formula, symmetry, system, theory, adsorption energy of whole O2 in r2SCAN [eV]
Ag6ZnGa, P4/mmm, (112) face, r2SCAN meta-GGA, -0.96